First-principles data

- BaPd2In (space group P6_3/mmc, hexagonal): r²SCAN number of electrons in occupied 5p states per In atom 2.3, band center ε_5p − EF of occupied In states -2.45 eV
- Bi6ZnO4(AsO4)4 (space group P1, triclinic): r²SCAN number of electrons in occupied 4s states per As atom 0.5, DOS-weighted average of E − E_VBM over occupied As 4s states -8.45 eV, number of electrons in occupied 4p states per As atom 1.2, DOS-weighted average of E − E_VBM over occupied As 4p states -4.75 eV, number of electrons in occupied 2p states per O atom 5.0, DOS-weighted average of E − E_VBM over occupied O 2p states -2.50 eV
- CsP2IO8 (space group C2/m, monoclinic): r²SCAN number of electrons in occupied 5p states per Cs atom 6.0, DOS-weighted average of E − E_VBM over occupied Cs 5p states -5.76 eV, number of electrons in occupied 3p states per P atom 1.1, DOS-weighted average of E − E_VBM over occupied P 3p states -5.34 eV, number of electrons in occupied 5p states per I atom 2.1, DOS-weighted average of E − E_VBM over occupied I 5p states -7.83 eV
- HfZr3CN3 (space group Pm-3m, cubic): r²SCAN number of electrons in occupied 2p states per N atom 4.2, band center ε_2p − EF of occupied N states -5.33 eV
- C4H9CdCl3N2O (space group P2_1/c, monoclinic): r2SCAN+rVV10 number of electrons in occupied 2p states per N atom 3.6, DOS-weighted average of E − E_VBM over occupied N 2p states -6.29 eV, number of electrons in occupied 1s states per H atom 0.5, DOS-weighted average of E − E_VBM over occupied H 1s states -6.07 eV, number of electrons in occupied 4d states per Cd atom 10, DOS-weighted average of E − E_VBM over occupied Cd 4d states -6.49 eV
- Sr3Co(CN)3 (space group P6_3/m, hexagonal): r²SCAN number of electrons in occupied 3d states per Co atom 7.9, DOS-weighted average of E − E_VBM over occupied Co 3d states -1.95 eV, number of electrons in occupied 2p states per C atom 2.9, DOS-weighted average of E − E_VBM over occupied C 2p states -5.45 eV, number of electrons in occupied 2p states per N atom 4.0, DOS-weighted average of E − E_VBM over occupied N 2p states -5.07 eV
- Cs2HfCl4F2 (space group C2/m, monoclinic): r2SCAN+rVV10 number of electrons in occupied 5p states per Cs atom 6.0, DOS-weighted average of E − E_VBM over occupied Cs 5p states -5.67 eV, number of electrons in occupied 5d states per Hf atom 1.8, DOS-weighted average of E − E_VBM over occupied Hf 5d states -2.64 eV, number of electrons in occupied 3p states per Cl atom 5.5, DOS-weighted average of E − E_VBM over occupied Cl 3p states -1.12 eV
- Y5Rh2Bi (space group I4/mcm, tetragonal): r²SCAN number of electrons in occupied 6p states per Bi atom 3.9, band center ε_6p − EF of occupied Bi states -3.03 eV
- LaTiTe3 (space group C2/m, monoclinic): r2SCAN+rVV10 number of electrons in occupied 5d states per La atom 2.0, number of electrons in occupied 4f states per La atom 0.2, band center ε_4f − EF of occupied La states -1.81 eV, number of electrons in occupied 3d states per Ti atom 2.8, band center ε_3d − EF of occupied Ti states -1.84 eV, number of electrons in occupied 5s states per Te atom 1.7
- Na5Ni2(CO3)2(PO4)2 (space group Pm): r2SCAN+U number of electrons in occupied 3d states per Ni atom 8.1, DOS-weighted average of E − E_VBM over occupied Ni 3d states -2.86 eV, number of electrons in occupied 2p states per C atom 1.4, DOS-weighted average of E − E_VBM over occupied C 2p states -6.42 eV, number of electrons in occupied 3p states per P atom 1.1, DOS-weighted average of E − E_VBM over occupied P 3p states -5.17 eV
- Sc2SiSb (space group Cmcm, orthorhombic): r²SCAN number of electrons in occupied 3d states per Sc atom 1.9, band center ε_3d − EF of occupied Sc states -2.03 eV, number of electrons in occupied 3p states per Si atom 3.1, band center ε_3p − EF of occupied Si states -3.22 eV, number of electrons in occupied 5s states per Sb atom 1.6, band center ε_5s − EF of occupied Sb states -9.50 eV
- Sr2ScCrAsO3 (space group P4/nmm, tetragonal): r²SCAN number of electrons in occupied 4p states per As atom 4.2, band center ε_4p − EF of occupied As states -2.80 eV, number of electrons in occupied 2p states per O atom 5.2, band center ε_2p − EF of occupied O states -3.53 eV
- Ni2RhB (space group Cmcm, orthorhombic): r²SCAN number of electrons in occupied 3d states per Ni atom 8.8, band center ε_3d − EF of occupied Ni states -2.08 eV, number of electrons in occupied 4d states per Rh atom 8.3, band center ε_4d − EF of occupied Rh states -3.02 eV, number of electrons in occupied 2p states per B atom 2.6, band center ε_2p − EF of occupied B states -4.91 eV
- ErMnO3 (space group P63cm): r2SCAN+U number of electrons in occupied 5d states per Er atom 1.2, DOS-weighted average of E − E_VBM over occupied Er 5d states -3.36 eV, number of electrons in occupied 3d states per Mn atom 4.9, DOS-weighted average of E − E_VBM over occupied Mn 3d states -3.17 eV, number of electrons in occupied 2p states per O atom 5.0, DOS-weighted average of E − E_VBM over occupied O 2p states -2.77 eV
- BaAgScTe3 (space group P2_1/m, monoclinic): r2SCAN+rVV10 number of electrons in occupied 4d states per Ag atom 9.9, DOS-weighted average of E − E_VBM over occupied Ag 4d states -4.45 eV, number of electrons in occupied 5p states per Ba atom 6.0, DOS-weighted average of E − E_VBM over occupied Ba 5p states -13.64 eV, number of electrons in occupied 3d states per Sc atom 1.7, DOS-weighted average of E − E_VBM over occupied Sc 3d states -2.42 eV
- ScHf3Zr2N6 (space group C2/m, monoclinic): r²SCAN number of electrons in occupied 2p states per N atom 4.2, band center ε_2p − EF of occupied N states -5.45 eV
- Sr2CuPdO4 (space group P4/mmm, tetragonal): r2SCAN+U number of electrons in occupied 3d states per Cu atom 9.2, DOS-weighted average of E − E_VBM over occupied Cu 3d states -4.78 eV, number of electrons in occupied 4d states per Pd atom 8.6, DOS-weighted average of E − E_VBM over occupied Pd 4d states -2.50 eV, number of electrons in occupied 2p states per O atom 5.2, DOS-weighted average of E − E_VBM over occupied O 2p states -2.89 eV
- V4Cr3Rh (space group P4/mmm, tetragonal): r²SCAN number of electrons in occupied 3d states per V atom 3.9, band center ε_3d − EF of occupied V states -1.91 eV, number of electrons in occupied 3d states per Cr atom 5.2, band center ε_3d − EF of occupied Cr states -1.84 eV, number of electrons in occupied 4d states per Rh atom 8.2, band center ε_4d − EF of occupied Rh states -3.94 eV
- LaMgGa3 (space group Cmcm): r²SCAN number of electrons in occupied 5d states per La atom 2.1, band center ε_5d − EF of occupied La states -1.97 eV, number of electrons in occupied 4f states per La atom 0.1, band center ε_4f − EF of occupied La states -1.49 eV, number of electrons in occupied 4s states per Ga atom 1.1, band center ε_4s − EF of occupied Ga states -6.52 eV
- Ca2Ir3ZnGe4 (space group P-4m2, tetragonal): r²SCAN number of electrons in occupied 5d states per Ir atom 8.2, band center ε_5d − EF of occupied Ir states -2.98 eV, number of electrons in occupied 3d states per Zn atom 9.9, band center ε_3d − EF of occupied Zn states -7.79 eV, number of electrons in occupied 4s states per Ge atom 1.5, band center ε_4s − EF of occupied Ge states -9.38 eV
- Pt2CuAg (space group R-3m, rhombohedral): r²SCAN number of electrons in occupied 5d states per Pt atom 9.1, band center ε_5d − EF of occupied Pt states -3.15 eV, number of electrons in occupied 3d states per Cu atom 9.8, band center ε_3d − EF of occupied Cu states -2.23 eV, number of electrons in occupied 4d states per Ag atom 9.9, band center ε_4d − EF of occupied Ag states -4.63 eV
- Sr2Pd5Ga5 (space group Pmmm, orthorhombic): r²SCAN number of electrons in occupied 4d states per Pd atom 9.4, band center ε_4d − EF of occupied Pd states -3.17 eV, number of electrons in occupied 4s states per Ga atom 1.2, band center ε_4s − EF of occupied Ga states -6.69 eV, number of electrons in occupied 4p states per Ga atom 2.3, band center ε_4p − EF of occupied Ga states -3.15 eV
- Ba2LaYS4 (space group P2/m, monoclinic): r2SCAN+rVV10 number of electrons in occupied 3p states per S atom 5.0, band center ε_3p − EF of occupied S states -4.41 eV
- Yb2TcH6 (space group Fm-3m): r²SCAN number of electrons in occupied 5d states per Yb atom 1.7, band center ε_5d − EF of occupied Yb states -3.94 eV, number of electrons in occupied 4f states per Yb atom 13.5, band center ε_4f − EF of occupied Yb states -1.05 eV, number of electrons in occupied 4d states per Tc atom 6.5, band center ε_4d − EF of occupied Tc states -1.92 eV
- Ag8Te2S (space group C2/m, monoclinic): r²SCAN number of electrons in occupied 3p states per S atom 4.9, band center ε_3p − EF of occupied S states -3.42 eV
- Sc4Ta2In3C3 (space group C2/c, monoclinic): r²SCAN number of electrons in occupied 3d states per Sc atom 1.8, band center ε_3d − EF of occupied Sc states -2.14 eV, number of electrons in occupied 5d states per Ta atom 3.8, band center ε_5d − EF of occupied Ta states -2.85 eV, number of electrons in occupied 5s states per In atom 1.2, band center ε_5s − EF of occupied In states -5.30 eV
- CaScAgIn (space group F-43m, cubic): r²SCAN number of electrons in occupied 3d states per Sc atom 1.7, band center ε_3d − EF of occupied Sc states -1.35 eV, number of electrons in occupied 4d states per Ag atom 9.8, band center ε_4d − EF of occupied Ag states -4.88 eV, number of electrons in occupied 5s states per In atom 1.4, band center ε_5s − EF of occupied In states -5.56 eV
- BiCu6S6 (space group Cm): r²SCAN number of electrons in occupied 6s states per Bi atom 1.9, band center ε_6s − EF of occupied Bi states -10.10 eV, number of electrons in occupied 6p states per Bi atom 2.2, number of electrons in occupied 3d states per Cu atom 9.6, band center ε_3d − EF of occupied Cu states -2.39 eV, number of electrons in occupied 3p states per S atom 4.8
- Ag3Zn12Al (space group P4/mmm, tetragonal): r²SCAN number of electrons in occupied 4d states per Ag atom 9.8, band center ε_4d − EF of occupied Ag states -5.75 eV, number of electrons in occupied 3d states per Zn atom 10, band center ε_3d − EF of occupied Zn states -8.00 eV, number of electrons in occupied 3p states per Al atom 3.4, band center ε_3p − EF of occupied Al states -4.31 eV
- Nb2MoB6 (space group P6/mmm, hexagonal): r²SCAN number of electrons in occupied 4d states per Nb atom 4.1, band center ε_4d − EF of occupied Nb states -4.57 eV, number of electrons in occupied 4d states per Mo atom 5.1, band center ε_4d − EF of occupied Mo states -3.89 eV, number of electrons in occupied 2p states per B atom 2.5, band center ε_2p − EF of occupied B states -6.28 eV
- Ra2ThO4 (space group Pbam, orthorhombic): r²SCAN number of electrons in occupied 6d states per Th atom 1.5, DOS-weighted average of E − E_VBM over occupied Th 6d states -1.87 eV, number of electrons in occupied 5f states per Th atom 0.7, DOS-weighted average of E − E_VBM over occupied Th 5f states -0.85 eV, number of electrons in occupied 2p states per O atom 5.1, DOS-weighted average of E − E_VBM over occupied O 2p states -1.17 eV
- C20H32MnN6O12 (space group P-1, triclinic): r2SCAN+rVV10 number of electrons in occupied 2p states per N atom 3.3, DOS-weighted average of E − E_VBM over occupied N 2p states -6.20 eV, number of electrons in occupied 1s states per H atom 0.6, DOS-weighted average of E − E_VBM over occupied H 1s states -6.81 eV, number of electrons in occupied 3d states per Mn atom 5.2, DOS-weighted average of E − E_VBM over occupied Mn 3d states -1.77 eV